DFT results

[r2SCAN ΔSCF on r2SCAN+rVV10 geometries] clean m-HfO2(001), surface Hf atom (bonded to 6 O and H; 1.2 Å below the adsorbate-free surface's top heavy atom) beside reacted B2H6 (split into BH2 (on Hf and O) and BH4 (on Hf)), adsorption density 0.95 nm⁻² (remark: its lab check passed, but had no case like this; the surface is metastable, as it has a lower form; its calibration, in a metal, may not carry over; other products may be lower; less sure for a transition metal in a compound): binding energy Eb of the hafnium 4f7/2 level with respect to the vacuum level of the surface without adsorbates (calibrated to one measured line) = 22.35 eV